When a C atom (in a molecule with no bond to the surface; bonded to 2 H, N and C; one of 4 alike) of intact adsorbed Hf(NEtMe)4 on α-cristobalite SiO2(101) with 2.4 OSiMe3 and 2.4 OH per nm² (coverage 0.61 per nm²) is calculated with HSE06 ΔSCF on r2SCAN+rVV10 geometries (remark: its lab check passed, but had no case like this; one of several forms of this termination), the C 1s binding energy (referenced to the vacuum level of the adsorbate-free surface, calibrated to one measured line) is 290.21 eV. We ran HSE06 ΔSCF on r2SCAN+rVV10 geometries on a C atom (bonded to 3 H and N; one of 3 alike) of intact adsorbed NMe3 on pristine (-111) facet of m-HfO2 (surface coverage 0.76 nm⁻²) (remark: its lab check passed, but had no case like this) and found that its C 1s binding energy (referenced to the vacuum level of the adsorbate-free surface, calibrated to one measured line) is 291.30 eV.